Within r2SCAN+rVV10 on rescaled r2SCAN geometries, interstitial F in Al3Sc (Pm-3m) (another low site, F next to 2 Al, 1.48 Å from the nearest ideal Al site) (remark: not checked against measurements) is found to have an E − E_ref (no ZPE, ref. = most stable site in r2SCAN, with F adjacent to 3 Al + 1 Sc) of 0.10 eV.
the reaction CH₂NCH₂* → CH₂N* + CH₂* on Si-terminated PtSi(011) (axes b < a < c) was studied in rev-vdW-DF2 (remark: this method missed its lab check), where its Ea from the adsorbed reactant equals 0.94 eV.
the gas-phase dissociation i-C3F7OCH3 → CF3CF(O)CF3 + CH3 (parent molecule: heptafluoroisopropyl methyl ether) was studied in ωB97M-V//ωB97X-D3(BJ) (remark: not checked against measurements), where its D_0 equals 3.71 eV.
The reaction O-H* + ZnEt2 → O-ZnEt* + C2H6 (ZnEt2 = diethylzinc) at a full inhibitor layer of (dimethylamino)trimethylsilane (bound by SiMe3(NMe2) + H* → SiC3H9* + C2H7N; 2.8 per nm²), less one molecule per cell, on amorphous SiO₂ film surface with an areal OH density of 4.1/nm² (10 Pa gas pressure, 1.45 nm² cell) was studied in transition-state theory on r2SCAN+rVV10 (remark: not checked against measurements; one patch of a glass that a learned potential made; the slab has a lower form; with estimated vibrations), where its log10 of the desorption rate constant of the gaseous product in s⁻¹ at 250 °C equals 11.4 and its decadic logarithm of the reaction probability per incident molecule at 250 °C equals -6.4.
the aqueous reaction SiH(OH)₂-NHSiH₃ + HF + H₃O⁺ (Si–N cleavage, silicon nitride cluster model) (microsolvated by 3 additional H2O, c(preassociated etchant) = 1 mol/L, associative path) was studied in ωB97M-V/SMD//B3LYP-D4 (remark: this method missed its lab check; the change with temperature is unreliable; ωB97M-V's Si-N barriers are far below those from measured etch rates), where its free energy of activation ΔG_act (80 °C, max. rise from reactants or any prior minimum) equals 35.0 kJ mol⁻¹ and its base-10 logarithm of the per-bond Eyring rate in s⁻¹ at 80 °C and a pre-associated etchant concentration of 1 mol L⁻¹ equals 7.7.
Within RPBE on r2SCAN geometries, Ge on N's site in Ti2N (P42/mnm) (rich limits set by the pure elements or spontaneous vacancies, ignoring other compounds) (remark: not checked against measurements) is found to have a solution energy of Ge under Ti-rich conditions, relative to bulk Ge of 1.74 eV and a solution energy of Ge under N-rich conditions, relative to bulk Ge of 5.29 eV.
A Ni dopant on an In site in c-indium(III) oxide (In sublattice position coordinated by 6 O atoms, mean separation 2.18 Å, total spin magnetization 1 μB (charge state 0), 2 μB (charge state -1)) was studied in DD-r2SCAN (remark: the host also self-traps holes; such values missed their lab check), where its vertical luminescence energy for valence-band hole capture, initial defect charge -1 equals 0.72 eV and its Franck-Condon photoionization energy for hole release from charge 0 equals 2.78 eV.
Within DFT-r2SCAN, a Zn atom (bonded to 4 O; 3.28 Å from the defect) at an O vacancy holding two H (charge 0; as two H on metals; the missing O was bonded to 1 Ga and 2 Zn; nearest metals Zn at 1.5 Å, Zn at 2.7 Å, Zn at 2.8 Å, Zn at 3.5 Å and Ga at 3.5 Å) in InGaZnO₄ in the amorphous state (remark: not checked against measurements; a learned potential made the glass; the structure isn't a minimum in HSE06; includes a lasting rearrangement of the glass; with the core hole its sign may differ) is found to have an initial-state Zn 1s binding energy relative to the average for zinc in the defect-free film of 0.02 eV and a Zn 1s binding energy shift in the initial-state approximation, relative to the same atom without the defect of -0.25 eV.